{"compound": "SnSi4", "space_group": "#8", "system": "under biaxial strain of +0.5% in the (010) plane", "method": "GLLB-SC", "mean electron effective mass [m_e]": 0.26}
{"compound": "AlGaB2N4", "space_group": "Amm2", "system": "+2% uniaxial strain along [001], other dimensions held", "method": "GGA-PBEsol", "mean electron effective mass [m_e]": 0.48}